Simulation summary

[r2SCAN] Ca3Mg3Ge2O2 (Fmm2, no. 42): crystal density = 3.418 g/cm³, nearest-neighbor distance averaged over all atoms = 2.333 Å, unit-cell parameter a = 8.959 Å, unit cell dimension b = 9.265 Å, lattice constant c = 8.671 Å, mean interatomic distance between calcium and its 2 nearest neighbouring atoms = 2.345 Å
[r2SCAN] TiW3 intermetallic (P4/mmm, no. 123): density of states within about 0.2 eV of the Fermi energy = 0.884 states/eV per atom, average Fermi velocity = 5.032 10⁵ m/s